Calculated properties

Q: What does r2SCAN+rVV10 give for a neutral Sb atom on N's site in clean (10-10)-oriented AlN surface (1.23 nm² slab cell) (remark: includes a rearrangement of the surface)?
A: The average length of the bonds to the host lattice formed by antimony in the topmost atomic plane is 2.81 angstrom, the bond length averaged over all bonds from a second-atomic-layer Sb atom to the host lattice is 2.76 angstrom, the average Sb–host bond length for Sb in the third atomic layer is 2.73 angstrom and the average Sb bond length to host neighbours, 4th atomic layer is 2.65 angstrom.